Task: estimate the rVV10 result for WMoS2Te2 (Cm).
Answer: bulk elastic modulus 44 GPa

Task: estimate the SevenNet-0 (machine-learned potential) result for monoclinic ordered Ta0.5Nb0.5C (C2/m).
Answer: bulk elastic modulus 303 GPa